DFT results

compound, symmetry, case, method, remark, result
(110) surface of GaAs with one OH group bonded to each outermost gallium and one hydrogen atom to each outermost arsenic, -, "band of the skeletal bend at Mo bonded to Cl and three O (mixed with the skeletal bend at Ga bonded to three As and O; one mode per cell) at the reacting site after the step O-H* + MoO2Cl2 → O-MoO2Cl* + HCl, 1.4 nm² supercell", r²SCAN+rVV10, not checked against measurements; the product may have lower forms, out-of-plane IR intensity per cell 1.4 km/mol
lead zirconate titanate 50/50 (Pb₂ZrTiO₆), "R3m, no. 160", "Nb on the Pb site, site 3a, first shell 9 × O at 2.77 Å on average, μi = μi(elemental)", HSE, a hybrid suits this metal reservoir poorly; not checked against measurements, formation energy in the -1 charge state with the Fermi level at the valence band maximum 3.75 eV
reaction Sc(acac)3* → Sc(CH3C(O)CHC(CH2)O)(acac)2* + H* on Al/Sc-terminated Al3Sc(111) precovered with 6.9 H per nm², -, "2.03 nm² cell, acac: acetylacetonate", harmonic transition-state theory on RPBE//rev-vdW-DF2, "the search may have missed a lower arrangement of the layer; any barrier to entering the layer is left out; may be too fast, as any rise to the separated fragments isn't counted", "common logarithm of the reaction probability per surface collision from the gas phase at 300 °C, layer blocking not included -35.9"
SiHI₂(a) → SiI₂(a) + H(a) on Si-terminated Mo₃Si(110) predosed to a coverage of 14.8 N atoms/nm², -, 1.35 nm² surface supercell, rev-vdW-DF2, "this method missed its lab check on clean surfaces' barriers; the layer has a lower arrangement that the search missed; the surface itself rearranges; counts from the reactant's rearranged layer; the top may be too high, as its layer is in a higher form than the reactant's; may include a further rebuilding of the surface", "transition-state destabilization relative to the clean surface, both energies referenced to the gas (positive = less stable) 0.94 eV"
α-AlF3(01-12) at its sixfold site, -, "reaction Al* + PMe3(g) → Al(PMe3)* at a top Al atom (originally bonded to 6 F), 1.92 nm² cell", HSE06-D3(BJ)//r²SCAN+rVV10, not checked against measurements; a state may be metastable, ΔE_uptake of the ligand -1.81 eV
wurtzite gallium(III) nitride, "P6₃mc, no. 186", "Mn on the Ga site next to an interstitial Be atom, charge +2, spin 2, about Cs symmetry, nucleus: Ga with 4 N at 1.94 to 1.98 Å, 3.15 Å from the atom with the most spin, mean of 2 alike", PBEsol on HSE06 geometries, the isotropic part lacks core polarization, ⁶⁹Ga isotropic hyperfine coupling 10.8 MHz; ⁶⁹Ga anisotropic hyperfine parameter b (A∥ = a + 2b) 0.64 MHz
"AlN(0001), with three F for every four top Al atoms", -, "etch step *AlF + HF(g) → *AlF-F + H (on 1 N) (HF splitting its H-F bond), at a site with one Al that starts bonded to F at 1.67, N at 1.91, N at 1.93 and N at 1.93 Å, 1.00 nm² cell", r²SCAN+rVV10, the polar slab has an unscreened field; the saddle covers only a later part of the step, ZPE correction to the activation energy from the adsorbed state -0.07 eV; vibrational zero-point correction to the saddle-point energy relative to the infinitely separated reactants 0.00 eV
zirconium trialuminide (Al₃Zr), "I4/mmm, no. 139", "freestanding (101) thin film (t = 2 nm), D0₂₃ structure, symmetric Al-terminated slab of 41 layers, cut 0.49 Å above the next Al atomic plane, T = 300 K, transport direction [010]", RPBE on rescaled r²SCAN geometries, not checked against measurements, G_ball/W (ΔEF = -0.2 eV) 9.17 G₀/nm; G_ball/W (ΔEF = -0.1 eV) 10.1 G₀/nm; G_ball/W (ΔEF = +0.1 eV) 8.65 G₀/nm; G_ball/W (ΔEF = +0.2 eV) 8.08 G₀/nm
α-cristobalite SiO2(101) with 4.9 single silanols per nm², -, "Fe atom (in CHFeO2; bonded to 2 O, and to 2 O of the surface) of the adsorbed product of the step O-Fe(C5H5)* + HCOOH → O-Fe(O2CH)* + CpH (earlier: FeCp2 binds at O-H and loses Cp as CpH), coverage 0.61 per nm²", HSE06 ΔSCF on r²SCAN+rVV10 geometries, "its lab check passed, but had no case like this; its calibration, in a metal, may not carry over; the product may have lower forms; less sure, as electrons probably drifted into a level that the hole pulls down; about the mean of a spin-split line; functionals disagree widely; less sure for a transition metal in a compound", "Fe 2p3/2 core-level binding energy (CLBE, from the surface's pre-adsorption vacuum level, aligned to one measured peak) 716.91 eV"
"surface reaction Ni(CO)₄_ads → Ni(CO)₃_ads + CO_ads on NiAl(100), Al termination", -, -, r²SCAN+rVV10//rev-vdW-DF2, this method puts whole depositions too far uphill, ΔE of reaction with adsorbates at infinite separation -1.05 eV
4H-carborundum, "P6₃mc, no. 186", "N on the C site next to an interstitial H atom, lowest-energy configuration for each charge state", r²SCAN, not checked against measurements, "minimum principal component of the elastic dipole tensor for q = 0 (positive = expansive) -2.9 eV; second-largest principal component of the elastic dipole tensor for charge state 0 (positive if the defect expands the lattice) 0.5 eV; elastic dipole tensor, max. principal value (q = 0, > 0 for expansion) 2.1 eV"
reaction N2H4* → 2 NH2* on Ir(111) precovered with 2.5 Me-amd per nm², -, "1.61 nm² cell, Me-amd: N,N'-dimethylacetamidinate", harmonic transition-state theory on rev-vdW-DF2, this method missed its lab check on clean surfaces' barriers; any barrier to entering the layer is left out, "common logarithm of the reaction probability per surface collision from the gas phase at 300 °C, layer blocking not included 0.0"